{"compound": "α-cristobalite SiO2(101) slab with single (Q3) silanols at a coverage of 4.9 nm⁻²", "system": "B atom (bonded to 3 Cl, and to O of the surface) of intact adsorbed BCl3, surface concentration Γ = 0.61 nm⁻²", "method": "PBEsol ΔSCF on r²SCAN+rVV10 geometries", "remark": "its lab check passed, but had no case like this", "core-level B 1s binding energy (from the vacuum level of the adsorbate-free surface, calibrated to one measured line) [eV]": 198.93}